Relaxed structures from a DFT study of interstitial Li at the As core of the 90° Shockley partial in GaAs (F-43m)

They can include metastable forms and reference structures, such as a clean host or a free molecule. Learned potentials proposed many of the starting structures, and made any amorphous part.

The defect in the dipole's cell (As288Ga288Li, charge -1), relaxed in r2SCAN:
577
Lattice="19.6274 -19.6999 0.0151 21.968 19.6999 -0.0305 0 0 16.0337" pbc="T T T"
Ga 20.293 -9.439 0.002
As 20.33 -6.98 0.008
Ga 22.649 -6.154 0.007
Ga 8.598 -6.114 0.006
As 29.575 -3.753 0.005
As 36.266 -3.8 0.016
As 8.509 -3.659 0.011
As 15.835 -3.688 -0.003
As 22.77 -3.695 0.017
Ga 3.826 -2.868 0.007
Ga 18.195 -2.873 0.008
Ga 25.093 -2.866 0.016
As 18.533 -0.428 0.012
Ga 1.143 0.409 0.017
Ga 20.858 0.415 0.015
Ga 35.971 0.405 0.043
As 21.139 2.866 0.011
As 14.355 3.001 -0.009
Ga 23.472 3.7 0.024
Ga 30.563 3.655 -0.006
Ga 16.636 3.752 0.002
As 30.591 6.131 -0.003
As 16.707 6.186 -0.006
As 23.58 6.156 0.003
Ga 19 6.991 -0.009
Ga 25.909 6.969 0.01
As 19.025 9.436 -0.017
As 25.948 9.431 -0.008
Ga 21.322 10.262 -0.016
Ga 28.269 10.265 -0.012
As 28.25 12.727 -0.021
Ga 16.704 13.46 -0.016
Ga 23.592 13.539 -0.024
As 3.478 -0.418 0.08
As 25.479 -0.421 0.097
Ga 7.914 0.397 0.054
Ga 27.865 0.4 0.124
As 28.173 2.848 0.051
Ga 13.879 0.62 0.276
Ga 11.639 0.613 1.308
Ga 32.619 0.37 1.696
As 12.245 -3.571 1.85
Ga 12.184 -6.053 1.935
As 31.963 2.796 1.88
As 10.964 2.935 1.896
Ga 34.274 3.707 1.938
Ga 8.705 7.022 1.94
As 16.979 -16.821 1.991
Ga 19.285 -15.994 2.004
As 19.17 -13.539 2.004
As 26.047 -13.501 1.985
Ga 14.527 -12.696 1.999
Ga 21.475 -12.722 2.005
As 21.438 -10.268 2.006
As 14.493 -10.229 1.996
As 28.312 -10.245 1.983
Ga 30.62 -9.479 1.986
Ga 9.819 -9.386 2.011
Ga 16.824 -9.416 2.008
Ga 23.739 -9.444 2.007
As 16.853 -6.954 2.017
As 23.762 -6.997 2.011
As 30.619 -7.048 1.993
As 9.832 -6.895 2.005
Ga 32.918 -6.277 1.978
Ga 26.067 -6.203 2.005
Ga 19.189 -6.149 2.015
As 26.132 -3.76 2.017
As 32.898 -3.849 1.957
As 5.038 -3.669 2.02
As 19.311 -3.692 2.026
Ga 28.434 -3.034 2.038
Ga 21.648 -2.861 2.022
Ga 35.119 -2.922 1.994
Ga 14.686 -2.814 1.98
As 21.939 -0.411 2.04
As 34.91 -0.448 2.043
Ga 17.492 0.405 2.038
Ga 24.281 0.424 2.045
Ga 39.338 0.428 1.97
As 4.237 2.872 1.996
As 17.71 2.863 2.004
As 24.624 2.87 2.031
Ga 20.012 3.695 2.012
Ga 27.001 3.661 2.042
Ga 6.491 3.757 1.958
Ga 13.206 3.823 1.967
As 27.081 6.134 2.018
As 13.266 6.243 1.992
As 20.124 6.15 1.997
As 34.169 6.166 1.964
Ga 15.571 6.988 1.996
Ga 22.431 6.984 2.002
Ga 29.421 6.958 1.995
As 15.581 9.424 1.991
As 22.474 9.44 1.99
As 29.461 9.441 1.992
Ga 17.876 10.23 1.991
Ga 24.787 10.271 1.991
As 17.851 12.672 1.987
As 24.769 12.73 1.984
Ga 20.131 13.523 1.979
Ga 27.084 13.572 1.987
As 20.031 15.975 1.971
Ga 22.309 16.812 1.972
As 22.013 19.27 1.984
Ga 7.355 -2.789 2.059
As 15.203 -0.403 2.062
Ga 4.668 0.425 2.067
As 28.862 -0.637 2.222
As 7.048 -0.336 2.204
As 31.124 -0.578 3.307
As 11.752 -0.362 3.634
Ga 31.64 -2.95 3.823
Ga 11.196 -2.752 3.911
Ga 36.012 0.484 3.948
Ga 30.669 3.589 3.874
Ga 9.854 3.809 3.925
As 9.846 6.242 3.938
As 20.436 -16.826 4.017
Ga 22.729 -15.999 4.02
As 15.707 -13.518 4.007
As 22.62 -13.547 4.013
Ga 18.024 -12.706 4.014
Ga 24.911 -12.722 4.007
As 10.987 -10.253 4.009
As 17.984 -10.251 4.011
As 24.869 -10.276 4.009
Ga 27.165 -9.472 3.997
Ga 13.315 -9.386 3.996
Ga 20.301 -9.439 4.013
As 20.333 -6.984 4.015
As 27.165 -7.041 4.011
As 13.329 -6.899 3.978
Ga 29.473 -6.313 4.012
Ga 22.646 -6.159 4.017
Ga 15.686 -6.112 4.021
Ga 8.678 -5.999 4.016
As 29.455 -3.906 4.039
As 36.265 -3.751 3.982
As 22.758 -3.706 4.024
As 15.777 -3.647 4.034
As 8.707 -3.493 4.026
Ga 3.8 -2.875 4.012
Ga 18.158 -2.857 4.028
Ga 25.073 -2.891 4.036
As 3.467 -0.42 4.021
As 38.291 -0.413 3.999
Ga 1.151 0.42 4.007
Ga 14.049 0.394 4.05
As 28.198 2.754 4.029
As 14.278 2.869 3.956
As 21.138 2.867 4.016
As 35.489 2.898 3.956
As 7.57 3.002 3.99
Ga 16.574 3.678 4
Ga 23.468 3.705 4.021
Ga 37.808 3.73 3.978
As 16.679 6.133 3.995
As 30.63 6.075 3.982
As 23.586 6.165 4.004
Ga 12.137 7.029 3.993
Ga 18.979 6.954 4
Ga 25.913 6.995 4
Ga 32.968 6.959 3.97
As 19.016 9.405 3.99
As 12.132 9.457 3.991
As 25.968 9.462 3.991
Ga 14.436 10.229 3.991
Ga 21.311 10.248 3.991
Ga 28.297 10.309 3.985
As 14.42 12.667 3.981
As 21.284 12.702 3.983
As 28.311 12.79 3.984
Ga 16.701 13.496 3.977
Ga 23.583 13.532 3.985
As 23.475 15.985 3.981
Ga 18.892 16.818 3.976
As 18.491 -0.412 4.092
As 25.342 -0.442 4.056
Ga 20.826 0.417 4.057
Ga 27.686 0.248 4.188
Ga 8.078 0.614 4.292
Li 30.258 1.102 4.96
Ga 10.313 0.605 5.33
As 34.893 -0.471 5.845
As 32.804 -3.72 5.885
As 10.94 2.93 5.905
As 16.981 -16.822 6.031
Ga 19.288 -15.996 6.032
As 19.172 -13.54 6.024
As 26.043 -13.502 6.027
Ga 14.516 -12.715 6.011
Ga 21.478 -12.722 6.023
As 21.439 -10.267 6.02
As 28.314 -10.252 6
As 14.484 -10.245 6
Ga 30.619 -9.473 6.017
Ga 9.816 -9.391 6.009
Ga 16.819 -9.433 6.014
Ga 23.74 -9.438 6.013
As 16.854 -6.973 6.012
As 23.765 -6.989 6.022
As 30.611 -7.044 6.025
As 9.83 -6.902 6.017
Ga 19.188 -6.161 6.019
Ga 26.07 -6.182 6.019
Ga 32.877 -6.188 5.961
Ga 12.179 -6.057 6.003
As 5.011 -3.696 6.008
As 19.31 -3.706 6.02
As 26.153 -3.737 6.04
As 12.231 -3.57 6.004
Ga 35.082 -2.957 5.955
Ga 21.644 -2.874 6.029
Ga 28.445 -2.922 6.033
Ga 7.315 -2.809 6.01
As 21.946 -0.425 6.041
Ga 39.364 0.43 6.015
As 31.904 2.825 6.033
As 4.228 2.876 6.019
As 17.685 2.857 6.012
As 24.621 2.869 6.011
Ga 13.23 3.72 5.969
Ga 20 3.681 6.014
Ga 26.995 3.677 5.997
Ga 34.313 3.685 5.981
Ga 6.493 3.757 6.021
As 20.118 6.14 6.005
As 27.072 6.143 5.991
As 34.146 6.145 5.989
As 13.254 6.171 5.983
Ga 29.415 6.949 5.975
Ga 8.709 7.009 5.962
Ga 15.554 6.963 5.993
Ga 22.426 6.976 6.003
As 15.577 9.405 5.984
As 22.469 9.432 5.994
As 29.46 9.434 5.976
Ga 17.872 10.223 5.986
Ga 24.781 10.261 5.991
As 17.85 12.669 5.971
As 24.759 12.717 5.987
Ga 20.132 13.521 5.985
Ga 27.071 13.553 5.98
As 20.037 15.976 5.978
Ga 22.316 16.818 5.991
As 22.056 19.282 6.009
Ga 14.64 -2.787 6.062
As 6.76 -0.399 6.097
Ga 4.478 0.413 6.066
Ga 17.306 0.413 6.089
Ga 24.257 0.424 6.051
As 28.915 -0.554 6.157
As 14.917 -0.336 6.205
Ga 32.764 0.53 6.405
As 10.208 -0.387 7.637
As 36.245 -3.797 7.942
Ga 10.821 -2.776 7.911
Ga 35.936 0.397 7.894
Ga 9.872 3.776 7.926
As 14.399 12.667 7.946
As 20.427 -16.835 8.047
Ga 22.717 -16.001 8.038
As 15.674 -13.549 8.026
As 22.62 -13.544 8.03
Ga 17.997 -12.724 8.028
Ga 24.902 -12.68 8.02
As 10.973 -10.257 8.017
As 17.967 -10.263 8.025
As 24.877 -10.238 8.019
Ga 13.313 -9.429 8.009
Ga 20.288 -9.444 8.025
Ga 27.181 -9.435 8.004
As 13.355 -6.954 7.987
As 20.322 -6.987 8.03
As 27.199 -6.992 8.02
Ga 22.638 -6.16 8.029
Ga 29.504 -6.208 8.029
Ga 8.599 -6.116 8.022
Ga 15.704 -6.15 8.02
As 29.547 -3.765 8.034
As 8.511 -3.659 8.029
As 15.83 -3.693 8.019
As 22.749 -3.705 8.04
Ga 31.856 -3.055 8.021
Ga 3.825 -2.868 8.03
Ga 18.189 -2.877 8.031
Ga 25.063 -2.871 8.036
As 18.52 -0.432 8.033
As 38.239 -0.437 7.999
Ga 20.838 0.414 8.034
Ga 27.66 0.361 7.992
As 28.097 2.818 8.005
As 35.428 2.831 8.018
As 7.631 2.881 7.999
As 21.134 2.863 8.018
As 14.357 2.999 8.006
Ga 30.481 3.623 8.005
Ga 16.639 3.748 8.015
Ga 23.466 3.698 8.013
Ga 37.761 3.691 8.016
As 30.575 6.107 7.971
As 9.841 6.211 7.961
As 16.71 6.182 8
As 23.578 6.155 8.007
Ga 12.138 6.991 7.987
Ga 19.003 6.989 8.007
Ga 25.905 6.973 7.999
Ga 32.918 6.954 7.988
As 12.132 9.424 7.996
As 19.027 9.434 7.997
As 25.947 9.433 7.994
Ga 14.427 10.224 7.971
Ga 21.324 10.259 7.998
Ga 28.271 10.261 7.983
As 21.291 12.711 7.992
As 28.252 12.724 7.985
Ga 16.694 13.462 7.964
Ga 23.593 13.538 7.994
As 23.495 15.99 7.994
Ga 18.866 16.798 7.97
As 3.475 -0.418 8.115
As 25.328 -0.423 8.056
Ga 1.138 0.409 8.086
Ga 7.918 0.399 8.076
Ga 13.886 0.617 8.295
As 32.424 -0.674 8.486
Ga 11.645 0.61 9.325
As 34.652 -0.661 9.686
As 12.245 -3.572 9.868
As 10.968 2.932 9.911
As 16.945 -16.889 10.042
Ga 19.25 -16.018 10.049
As 19.149 -13.562 10.033
As 26.048 -13.503 10.006
Ga 14.452 -12.773 10.029
Ga 21.46 -12.729 10.031
As 14.46 -10.285 10.022
As 21.436 -10.272 10.027
As 28.306 -10.251 10.004
Ga 16.794 -9.452 10.032
Ga 30.61 -9.493 10.016
Ga 9.813 -9.39 10.027
Ga 23.74 -9.433 10.028
As 30.604 -7.064 10.023
As 16.838 -6.981 10.039
As 23.776 -6.98 10.03
As 9.831 -6.899 10.021
Ga 32.91 -6.353 10.015
Ga 19.175 -6.165 10.037
Ga 26.083 -6.157 10.024
Ga 12.181 -6.055 9.956
As 32.899 -3.943 10.015
As 5.039 -3.677 10.037
As 19.3 -3.704 10.05
As 26.184 -3.703 10.031
Ga 35.13 -3.069 9.968
Ga 21.636 -2.868 10.046
Ga 28.493 -2.89 10.038
Ga 14.687 -2.814 10.002
As 28.714 -0.43 10.034
As 31.612 2.822 10.012
As 4.245 2.868 10.02
As 17.717 2.864 10.021
As 24.593 2.873 10.027
Ga 34.059 3.579 9.992
Ga 20.021 3.693 10.031
Ga 26.95 3.69 10.013
Ga 6.495 3.755 9.979
Ga 13.211 3.819 9.984
As 20.128 6.15 10.015
As 34.072 6.075 9.985
As 13.27 6.237 10.008
As 27.063 6.154 10.007
Ga 8.704 7.017 9.962
Ga 15.574 6.985 9.997
Ga 22.438 6.978 10.017
Ga 29.404 6.973 9.988
As 15.582 9.42 9.977
As 22.476 9.435 10.006
As 29.452 9.45 9.988
Ga 17.872 10.238 9.997
Ga 24.791 10.261 10.005
As 17.837 12.682 9.984
As 24.769 12.721 10
Ga 20.121 13.524 9.989
Ga 27.085 13.562 10
As 20.012 15.969 9.982
Ga 22.29 16.809 9.987
As 21.938 19.257 10.015
Ga 7.355 -2.793 10.077
As 15.21 -0.403 10.085
As 21.914 -0.416 10.064
Ga 39.201 0.334 10.125
Ga 4.672 0.42 10.094
Ga 17.501 0.406 10.066
Ga 24.246 0.428 10.061
Ga 30.987 0.435 10.075
As 7.051 -0.34 10.223
As 11.756 -0.363 11.652
Ga 11.195 -2.752 11.928
Ga 9.858 3.801 11.941
As 20.443 -16.844 12.032
Ga 22.73 -15.999 12.036
As 15.603 -13.66 12.026
As 22.623 -13.545 12.029
Ga 17.944 -12.785 12.031
Ga 24.915 -12.708 12.023
As 10.974 -10.264 12.027
As 17.947 -10.31 12.028
As 24.883 -10.255 12.025
Ga 20.273 -9.468 12.029
Ga 13.299 -9.4 12.015
Ga 27.181 -9.434 12.013
As 20.325 -7.004 12.032
As 27.201 -6.986 12.024
As 13.324 -6.909 11.996
Ga 22.642 -6.159 12.032
Ga 29.507 -6.205 12.022
Ga 15.68 -6.119 12.039
Ga 8.676 -6.002 12.032
As 29.57 -3.753 12.03
As 36.294 -3.768 11.997
As 22.772 -3.702 12.039
As 8.707 -3.496 12.042
Ga 31.861 -2.967 11.988
Ga 3.791 -2.884 12.026
Ga 25.091 -2.865 12.038
As 32.034 -0.493 11.993
As 37.913 -0.469 12.025
As 3.452 -0.43 12.032
Ga 34.371 0.342 11.995
Ga 1.125 0.393 12.018
As 35.19 2.702 11.993
As 14.284 2.869 11.973
As 21.146 2.867 12.042
As 28.086 2.871 12.036
As 7.576 2.995 12.006
Ga 37.655 3.538 11.999
Ga 16.58 3.682 12.015
Ga 23.478 3.7 12.045
Ga 30.456 3.697 12.014
As 16.681 6.137 12.006
As 9.846 6.232 11.954
As 23.591 6.161 12.026
As 30.556 6.156 12.006
Ga 32.914 6.943 12.001
Ga 12.137 7.015 12.01
Ga 18.98 6.962 12.016
Ga 25.921 6.984 12.024
As 12.133 9.438 12.008
As 19.011 9.415 12.004
As 25.969 9.453 12.011
Ga 14.452 10.168 11.998
Ga 21.31 10.247 12.006
Ga 28.297 10.302 12.001
As 14.446 12.584 11.986
As 21.275 12.7 11.996
As 28.31 12.784 11.999
Ga 16.698 13.488 11.992
Ga 23.577 13.525 11.999
As 23.466 15.975 11.993
Ga 18.915 16.88 11.99
As 15.777 -3.652 12.054
Ga 18.158 -2.857 12.05
As 18.506 -0.412 12.123
As 25.373 -0.412 12.058
Ga 14.053 0.395 12.069
Ga 20.85 0.415 12.099
Ga 27.691 0.433 12.066
Ga 8.084 0.609 12.307
Ga 10.316 0.602 13.348
As 32.914 -3.953 13.943
Ga 39.255 0.335 13.895
As 10.943 2.926 13.923
As 16.954 -16.89 14.016
Ga 19.255 -16.02 14.019
As 19.155 -13.561 14.029
As 26.042 -13.505 14.038
Ga 14.454 -12.77 14.021
Ga 21.464 -12.729 14.03
As 14.463 -10.283 14.01
As 21.438 -10.27 14.032
As 28.307 -10.26 14.01
Ga 16.799 -9.456 14.026
Ga 30.606 -9.483 14.022
Ga 9.814 -9.387 14.028
Ga 23.742 -9.431 14.025
As 30.603 -7.057 14.022
As 16.85 -6.989 14.025
As 23.778 -6.977 14.034
As 9.83 -6.899 14.034
Ga 32.914 -6.359 13.986
Ga 19.186 -6.167 14.033
Ga 26.086 -6.155 14.03
Ga 12.178 -6.054 14.017
As 5.01 -3.703 14.021
As 19.319 -3.709 14.036
As 26.192 -3.7 14.041
As 12.231 -3.568 14.02
Ga 35.143 -3.067 14.028
Ga 21.658 -2.87 14.044
Ga 28.505 -2.903 14.039
Ga 7.313 -2.813 14.024
Ga 31.051 0.414 13.953
As 31.63 2.818 13.996
As 4.234 2.871 14.027
As 17.689 2.864 14.032
Ga 34.071 3.578 14.004
Ga 13.232 3.717 13.986
Ga 20.007 3.686 14.036
Ga 6.496 3.754 14.033
As 20.119 6.145 14.023
As 34.077 6.078 14.011
As 13.257 6.165 14.001
As 27.074 6.152 14.041
Ga 8.706 7.002 13.973
Ga 15.559 6.951 14.014
Ga 22.431 6.975 14.026
Ga 29.41 6.984 14.026
As 15.583 9.388 14.01
As 22.469 9.431 14.013
As 29.452 9.458 14.014
Ga 17.87 10.229 14.008
Ga 24.784 10.253 14.014
As 17.842 12.677 14
As 24.756 12.71 14.004
Ga 20.126 13.522 14.003
Ga 27.07 13.545 13.998
As 20.028 15.968 13.992
Ga 22.305 16.813 14.002
As 22.002 19.267 14.003
Ga 14.64 -2.784 14.078
As 6.761 -0.404 14.106
As 22.01 -0.424 14.08
As 28.776 -0.445 14.081
Ga 4.48 0.407 14.066
Ga 17.309 0.418 14.108
Ga 24.352 0.421 14.103
As 24.62 2.873 14.061
Ga 26.975 3.685 14.069
As 14.919 -0.333 14.224
As 34.685 -0.658 14.292
As 32.494 -0.679 15.533
As 10.205 -0.388 15.654
Ga 31.897 -3.053 15.932
Ga 10.819 -2.776 15.927
Ga 9.871 3.775 15.941
As 20.428 -16.835 16.032
Ga 22.718 -16.001 16.037
As 15.682 -13.542 16.023
As 22.621 -13.543 16.035
Ga 18.003 -12.719 16.031
Ga 24.904 -12.68 16.029
As 17.973 -10.257 16.035
As 10.98 -10.243 16.034
As 24.88 -10.237 16.031
Ga 13.318 -9.42 16.015
Ga 27.184 -9.433 16.015
As 27.207 -6.988 16.028
As 13.359 -6.946 15.998
Ga 29.515 -6.202 16.026
Ga 15.709 -6.144 16.03
As 38.266 -0.438 15.996
As 35.442 2.836 15.967
As 7.629 2.879 16.014
Ga 37.762 3.696 15.974
As 9.839 6.21 15.973
Ga 12.136 6.99 16
Ga 32.932 6.972 16.01
As 12.132 9.422 16.003
Ga 14.438 10.191 16.009
As 14.426 12.621 15.999
As 21.291 12.712 16.008
As 23.495 15.991 16.004
Ga 18.881 16.798 15.997
